Simulation summary

formula & space group & system & theory & ΔE_f [eV atom⁻¹] & experiment \\
\hline
Na3POS3 (sodium trithiophosphate) & Cmc2_1, #36 & - & r2SCAN & -1.41 & - \\
CaMoF6 & P2_1/c, #14 & - & r2SCAN+U & -3.31 & - \\
Ba2FeWO6 double perovskite & Fm-3m, #225 & - & r2SCAN+U & -2.68 & - \\
NaBa2MnH6 & Fm-3m, #225 & - & PBE & -0.32 & - \\
W4Re2C5 & R-3m, #166 & - & r2SCAN & -0.10 & - \\
ReBrCl3 & Immm, #71 & - & r2SCAN+rVV10 & -0.77 & - \\
Gd5Ag2Au8In5 & I4/mmm, #139 & - & r2SCAN & -0.67 & - \\
LiMgBO3 (lithium magnesium borate) & C2/c, #15 & - & r2SCAN & -2.71 & - \\
Li2Ga2O(BO3)2 & Ama2, #40 & - & r2SCAN & -2.35 & - \\
CrSBr (chromium sulfide bromide) & I4_1md, #109 & - & PBE & -0.72 & - \\
Li2NiCu3 & R-3m & - & r2SCAN & -0.01 & - \\
α-manganese(II) sulfide & - & - & PBE & -0.52 & formation enthalpy = -49 kcal/mol (alabandite, 298 K) \\
Ca2Ag3Zn14 & R-3m, #166 & - & r2SCAN & -0.17 & - \\
TaV3C4 & I4/mmm, #139 & - & r2SCAN & -0.53 & - \\
rutile ruthenium(IV) oxide & - & no spin & r2SCAN & -1.18 & RuO2 (P42/mnm): formation enthalpy = -72.8 kcal/mol (298 K) \\
Gd3Au2In & P-3m1, #164 & - & r2SCAN & -0.74 & - \\